Computed values

According to DFT (PBE), titanium orthosilicate (space group P-42₁m) has a hole effective mass (harmonic mean over directions) of 2.012 mₑ.